Simulation summary

formula; symmetry; method; E_f [eV/atom]
orthorhombic MgGeN2 (magnesium germanium nitride); Pca2_1, no. 29; DFT (r2SCAN); -0.72